First-principles data

tetragonal CsPbFBr2 in P4/mmm, No. 123, uniaxial strain ε = -1.5% along [110] / rev-vdW-DF2 / mean atomic volume: 35.7 A^3/atom